Computed values

Calculations on a surface Ir atom (bonded to H and 9 Ir; 0.1 Å above the adsorbate-free surface's top heavy atom) beside reacted HBr (split into Br (on Ir) and H (on Ir)) on adsorbate-free Ir(111) (coverage 0.98 per nm²) with RPBE ΔSCF on r2SCAN+rVV10 geometries (remark: other products may be lower) yield an Ir 4f7/2 BE (vs. E_F, one-point calibration to experiment) of 60.53 eV and an Ir 4f7/2 core-level shift with respect to the substrate line of -0.28 eV.